formula	space group	case	functional	remark	result	observed
C3H3ClN2O3	P2_1/m	-	RS-DDH	-	calculated min. direct gap 6.224 eV	-
C4H3N3	Pc	at 1.5 GPa	PBEsol+D3(BJ)	-	calculated min. direct gap 4.373 eV	-
C4H5N2O3P	P2_1/c	at 4 GPa	M05-2X	-	calculated min. direct gap 6.758 eV	-
CdK2SiTe4	Fmm2	+1.5% biaxial strain in the (010) plane	LDA	-	calculated min. direct gap 0.751 eV	-
BaHf2O6Sn	Fm-3m	-	HSE06	-	calculated min. direct gap 3.857 eV	-
Li4Nb4O7S	Cm	-	HSE06	-	calculated min. direct gap 2.288 eV	-
ordered Sn0.4Si0.2Ge0.4	R3m	+2.4% biaxial strain in the (0001) plane	HSE06	doubtful	calculated min. direct gap 0.344 eV	-
calcium carbonate	Pmmn	on the lattice of SrCO3	RS-DDH	-	calculated min. direct gap 7.814 eV	-
In2O2ClBr	Pmm2	-	GW (G0W0@HSE06)	-	calculated min. direct gap 4.820 eV	-
BeCd3Te4	P-4m2	-	r²SCAN	-	calculated min. direct gap 1.512 eV	-
antimony triselenide	P-3m1	-	r²SCAN0	-	calculated min. direct gap 1.096 eV	Sb2Se3 (phase not stated): smallest direct gap = 1.17 eV (polycrystal, stoichiometric)
Ag2CdGeS3Te	Cm	-	evGW0@r²SCAN	-	calculated min. direct gap 1.219 eV	-
Ag3AsK3Sb	R3m	-	evGW0@PBEsol	-	calculated min. direct gap 1.891 eV; median optical transition energy 3.691 eV	-
anti-Ruddlesden-Popper Sr4Sb2O	I4/mmm	-	PBEsol+SOC	-	calculated min. direct gap 0.804 eV	-
AgHSeZn	R-3m	on the lattice of NaZnSeH	M06	-	calculated min. direct gap 2.924 eV	-
Tl3AsSe3	R3m	+2.25% uniaxial strain along [1-100], other dimensions held	GW (G0W0@PBEsol)	-	calculated min. direct gap 1.074 eV	unstrained Tl3AsSe3 (R3m): band gap = 1.3 eV